| Crystal | Symmetry | Method | Remark | Result |
|---|---|---|---|---|
| B6NP5 | P3m1 | PBEsol | - | elastic constant C13 53.88 GPa; elastic constant C33 465.7 GPa; elastic constant C44 144.7 GPa; Poisson's ratio (Hill average) 0.195; Vickers hardness (empirical estimate) 21.02 GPa; longitudinal speed of sound in a polycrystal 10.99 km/s |
| Th4N4BrCl3 | I4mm | r2SCAN | without LO-TO splitting | highest zone-center phonon frequency 668 cm-1 |
| Ti3MoGe2 | P4/mmm | PET-MAD-S 1.6 (machine-learned potential) | - | lowest optical phonon at the zone centre (negative if imaginary) 76.85 cm⁻¹ |
| In2GaSbAs2 | I-4m2 | PET-MAD-S 1.6 (machine-learned potential) | - | volume 28 Å³/atom |